r2SCAN predicts that ThCu2Si2 (P4/nmm) has a N(E) within ~0.2 eV of EF of 0.248 states/eV per atom.